Calculated properties

With r2SCAN+SOC, we obtain for the (0001) Pt$_{2}$Te surface (space group P6$_{3}$/mmc) (13.0 Å film) a workfunction of 4.90 eV. With LDA, we obtain for the (0 0 1) Cd$_{3}$O$_{2}$Cl$_{2}$ surface (space group P2$_{1}$/c) (14.9 Å film) (remark: doubtful: it includes the strain energy of another functional's geometry) a surface energy per unit area of 0.85 J/m^2. Calculations on a Fe-for-Sb substitution in Sb$_{2}$Se$_{2}$Te (space group R$\bar{3}$m) (1 in 14) with r2SCAN+rVV10 yield a total spin moment per cell of 5 μB and a maximum site-projected spin moment of 3.662 μB. Calculations on a neutral Al vacancy (next to 8 Al and 4 Ti) in TiAl2 (space group I41/amd) (24-atom cell, Ti-rich) with r2SCAN yield an E$_{form}$ of 1.39 eV. Calculations on SnSi$_{4}$C$_{3}$Ge$_{2}$ (space group Imm2) with rev-vdW-DF2 yield a formation energy of 0.23 eV per atom. Calculations on SrB$_{2}$MnO$_{6}$ (space group R$\bar{3}$) with SCAN+rVV10 yield a maximum site-projected spin moment of 2.759 μB. With SevenNet-l3i5 (machine-learned potential), we obtain for neutral Ca on the In site (site 1 of 2) in CaIn$_{2}$PbBr$_{6}$ (space group R3) (30-atom cell, from the pure elements) an E$_{form}$ of -3.05 eV. With PBEsol, we obtain for a neutral Ni vacancy defect (12-fold site) in SrNi$_{6}$P$_{2}$ (space group P4/mmm) (36-atom cell) (remark: doubtful) a total spin moment per cell of 2.339 μB. With r2SCAN, we obtain for the (0 0 1) In$_{2}$ZrCl$_{6}$ surface (space group C2/m) (11.5 Å film) (remark: doubtful: it includes the strain energy of another functional's geometry) a surface energy per unit area of 0.04 J/m^2. With r2SCAN, we obtain for the (001) surface of LuBiO4 (space group P2/c) (10.8 Å film) a computed min. direct gap of 1.340 eV. Calculations on the (010) surface of LaCrS3 (space group Pnma) (5.7 Å film) with r2SCAN yield a surface energy per unit area of 1.01 J/m^2. With PET-OMat-S (machine-learned potential), we obtain for an Y-for-Zr substitution (site 1 of 2) in ZrPdAs (space group P6$_{3}$/mmc) (1 in 16) an energy of substitution of -1.05 eV. Calculations on SrPtAl$_{6}$ (space group P4/mmm) with vdW-DF-C09 yield a density of states within about 0.4 eV of the Fermi energy of 0.295 states/eV per atom. Calculations on BaLaZrTiN5 (space group I4/mmm) with r2SCAN yield an average volume per atom of 15.3 A^3/atom. With SCAN, we obtain for Au8Sn (space group I4/mmm) (remark: doubtful: it includes the strain energy of another functional's geometry) a formation energy of 0.02 eV per atom. Calculations on the (100) surface of Pd7InSb2As2 (space group C2/m) (8.1 Å film) with PBEsol yield a surface energy per unit area of 1.04 J/m^2. With PET-OMAD-S (machine-learned potential), we obtain for ordered Sn$_{0.125}$Ge$_{0.25}$Si$_{0.625}$ (space group P$\bar{4}$2m) a G$_{VRH}$ of 41.66 GPa, an aggregate Young's modulus Y (VRH) of 105.2 GPa, an elastic stiffness c11 of 113.3 GPa, an elastic stiffness c12 of 53.08 GPa, an elastic stiffness c13 of 54.99 GPa and an elastic stiffness c33 of 114.0 GPa. Calculations on the (100) surface of Na2PdSe2 (space group Cmc21) (3.7 Å film) with SCAN+rVV10 yield an ionisation energy of 4.23 eV. With r2SCAN, we obtain for a Zn-for-Cu substitution (next to 8 Cu) in Pd$_{3}$Cu$_{4}$ (space group R$\bar{3}$) (1 in 16) an energy of substitution of -0.67 eV. Calculations on the (110) surface of Sr2Sn3O8 (space group C2/m) (5.6 Å film) with PBEsol yield a surface energy per unit area of 1.01 J/m^2. Calculations on CeGaO3 (space group R-3c) with HSE06 yield a total magnetic moment per atom of 0.20 Bohr magnetons per atom. With PBEsol, we obtain for a (001)-oriented film of Pt$_{5}$Ni$_{4}$ (about 8 Å thick ({210} on the underlying cubic axes)) a density of states within about 0.2 eV of the Fermi energy of 1.707 states/eV per atom, a spin polarization near the Fermi level of -37.80 % and a maximum site-projected spin moment of 0.685 μB. With LDA, we obtain for a neutral La-on-Na antisite (site 2 of 2) in KNa2LaCl6 (space group R3) (30-atom cell) a computed largest energy gap near the Fermi level of 4.462 eV and a computed E$_{gap}$ (HOMO-LUMO) of 0.000 eV. With PBEsol, we obtain for Mg substituting for Al (next to 4 As) in In3Al2As4Sb (space group C2) (1 in 6) an energy of substitution of 0.29 eV. With LDA, we obtain for La substituting for Ti (6-fold site) in TiO (space group P-62m) (1 in 18) (remark: doubtful: it includes the strain energy of another functional's geometry) an energy of substitution of 3.16 eV. Calculations on the (0 0 1) V$_{3}$Cr$_{2}$ surface (space group I4/mmm) (21.8 Å film) with r2SCAN yield a density of states within about 0.2 eV of the Fermi energy of 1.016 states/eV per atom. Calculations on a Nb-for-Sc substitution in L12 ScIr$_{3}$ (1 in 8) with HSE06 yield a density of states within about 0.4 eV of the Fermi energy of 0.700 states/eV per atom. Calculations on a nanosheet of MnPt$_{3}$O$_{8}$ with PBEsol+DMFT yield a maximum dynamically screened moment of a d shell in the paramagnetic state of 3.012 μB and a largest instantaneous d-shell moment m$_{inst}$ of 3.196 μB. With LDA, we obtain for the (1 0 0) K$_{2}$LaReN$_{4}$ surface (space group I$\bar{4}$) (15.2 Å film) (remark: doubtful: it includes the strain energy of another functional's geometry) a surface energy per unit area of 0.23 J/m^2. With PBEsol, we obtain for Ni$_{3}$PtSi$_{4}$Ge$_{4}$ (space group I4/mmm) an average volume per atom of 14.9 A^3/atom. Calculations on neutral Ti on the Zn site in Ti$_{4}$Zn (space group I4/mmm) (25-atom cell) with PBEsol yield a density of states within about 0.4 eV of the Fermi energy of 1.323 states/eV per atom. Calculations on an Ag-for-Sr substitution (site 2 of 2) in NaSr$_{2}$TlCl$_{6}$ (space group R3) (1 in 8) with HSE06 yield a computed largest energy gap near the Fermi level of 4.707 eV, a total spin moment per cell of 1 μB and a maximum site-projected spin moment of 0.369 μB.